Computed values

crystal & system & theory & remark & adsorption energy (negative if bound) [eV] \\
\hline
F2 + bare siloxane-terminated α-quartz SiO2(0001) system & non-dissociative adsorption, θ = 0.70 nm⁻² & r2SCAN+rVV10 & not checked against measurements & -0.13 \\
WF6 adsorbed on the clean m-HfO2(-111) surface & non-dissociative adsorption, θ = 0.76 nm⁻² & rev-vdW-DF2//r2SCAN+rVV10 & not checked against measurements; at best metastable, as a reacted form is lower in r2SCAN+rVV10 & -2.11 \\
Si(100)-(2×1) with one H on each dimer atom and adsorbed HfCl4 & non-dissociative adsorption, θ = 0.85 nm⁻² & HSE06-D3//r2SCAN+rVV10 & not checked against measurements & -0.69 \\
Co(CO)3(NO) adsorbed on bare α-Al2O3(0001) & coverage 0.73 per nm², intact & r2SCAN+rVV10 & not checked against measurements; a bond of the surface opens & -1.27 \\